First-principles data

* Hf(NMe2)4 adsorbed on bare WC(0001), ending in W, coverage 1.14 per nm², intact: r2SCAN+rVV10 (remark: at best metastable, as a reacted form is lower in r2SCAN+rVV10) surface deformation energy 0.31 eV, adsorbate deformation energy 1.33 eV, adsorbate-surface interaction energy relative to the deformed fragments -5.52 eV, E_c^nl contribution to E_ads -1.49 eV
* HNMe2 adsorbed on bare amorphous HfO2, non-dissociative adsorption, θ = 0.84 nm⁻²: r2SCAN+rVV10 (remark: one small patch, and a learned potential made the glass) surface deformation energy 0.30 eV, adsorbate deformation energy 0.04 eV, adsorbate-surface interaction energy relative to the deformed fragments -2.37 eV, E_c^nl contribution to E_ads -0.31 eV
* Ru(EtCp)2 adsorbed on a free monolayer of WS2, non-dissociative adsorption, θ = 0.72 nm⁻²: r2SCAN+rVV10 surface deformation energy 0.00 eV, adsorbate deformation energy 0.04 eV, adsorbate-surface interaction energy relative to the deformed fragments -0.70 eV, E_c^nl contribution to E_ads -0.59 eV
* MoF6 adsorbed on the hydroxylated bixbyite In2O3 (111) surface (3.4 bridging OH nm⁻²), non-dissociative adsorption, θ = 0.56 nm⁻²: r2SCAN+rVV10 (remark: at best metastable, as a reacted form is lower in r2SCAN+rVV10; a bond of the surface opens) surface deformation energy 2.19 eV, adsorbate deformation energy 3.65 eV, adsorbate-surface interaction energy relative to the deformed fragments -8.04 eV, E_c^nl contribution to E_ads -0.44 eV
* CF2 adsorbed on fluorinated anatase TiO2(001), with 4.7 terminal F per nm², coverage 0.78 per nm², intact: r2SCAN+rVV10 (remark: distant slab atoms move, so it may depend on the cell's size; the real surface's reconstruction is left out; at best metastable, as a reacted form is lower in r2SCAN+rVV10) surface deformation energy 1.69 eV, adsorbate deformation energy 0.12 eV, adsorbate-surface interaction energy relative to the deformed fragments -3.12 eV, E_c^nl contribution to E_ads -0.24 eV, ΔE_ZPE on adsorption 0.11 eV, ω_max of the adsorbate (harmonic) 1148 cm⁻¹
* BF3 adsorbate on a clean wurtzite ZnO(10-10) slab, non-dissociative adsorption, θ = 0.75 nm⁻²: r2SCAN+rVV10 surface deformation energy 0.43 eV, adsorbate deformation energy 1.89 eV, adsorbate-surface interaction energy relative to the deformed fragments -4.22 eV, E_c^nl contribution to E_ads -0.21 eV, ΔE_ZPE on adsorption 0.02 eV, ω_max of the adsorbate (harmonic) 1203 cm⁻¹
* SiH2(NEt2)2 adsorbed on bare InP(110), non-dissociative adsorption, θ = 0.51 nm⁻²: r2SCAN+rVV10 surface deformation energy 0.26 eV, adsorbate deformation energy 0.35 eV, adsorbate-surface interaction energy relative to the deformed fragments -1.84 eV, E_c^nl contribution to E_ads -0.62 eV
* F2-adsorbed slab of hydroxylated β-Ga2O3(010) with 5.8 terminal OH and 5.8 bridging OH per nm², non-dissociative adsorption, θ = 0.73 nm⁻²: r2SCAN+rVV10 (remark: partly dissociated, with a bond stretched by over 18%; at best metastable, as a reacted form is lower in r2SCAN+rVV10) surface deformation energy 0.30 eV, adsorbate deformation energy 0.78 eV, adsorbate-surface interaction energy relative to the deformed fragments -1.62 eV, E_c^nl contribution to E_ads -0.10 eV, ΔE_ZPE on adsorption 0.03 eV, ω_max of the adsorbate (harmonic) 514 cm⁻¹
* Ti(NMe2)4 adsorbed on fluorinated bixbyite Y2O3(111), with 3.1 bridging F per nm², non-dissociative adsorption, θ = 0.52 nm⁻²: r2SCAN+rVV10 surface deformation energy 0.43 eV, adsorbate deformation energy 1.58 eV, adsorbate-surface interaction energy relative to the deformed fragments -4.07 eV, E_c^nl contribution to E_ads -0.95 eV
* AlEt3 adsorbed on W(110), with half a layer of O in threefold hollows (2×1), non-dissociative adsorption, θ = 0.88 nm⁻²: r2SCAN+rVV10 (remark: at best metastable, as a reacted form is lower in r2SCAN+rVV10) surface deformation energy 0.50 eV, adsorbate deformation energy 1.09 eV, adsorbate-surface interaction energy relative to the deformed fragments -3.16 eV, E_c^nl contribution to E_ads -0.76 eV
* adsorbed CF4 on a bare β-Si3N4 (0001) surface, non-dissociative adsorption, θ = 0.67 nm⁻²: r2SCAN+rVV10 (remark: the surface is metastable, as it has a lower form; at best metastable, as a reacted form is lower in r2SCAN+rVV10) surface deformation energy 0.06 eV, adsorbate deformation energy 0.21 eV, adsorbate-surface interaction energy relative to the deformed fragments -0.69 eV, E_c^nl contribution to E_ads -0.21 eV, ΔE_ZPE on adsorption 0.02 eV, ω_max of the adsorbate (harmonic) 1346 cm⁻¹
* atomic N adsorbed on TiN(111), with a full layer of F in the places of the next N, θ = 1.08 nm⁻²: r2SCAN+rVV10 (remark: an idealized termination; a bond of the surface opens) surface deformation energy 3.73 eV, adsorbate-surface interaction energy relative to the deformed fragments -9.01 eV, E_c^nl contribution to E_ads 0.05 eV, ΔE_ZPE on adsorption 0.10 eV, ω_max of the adsorbate (harmonic) 813 cm⁻¹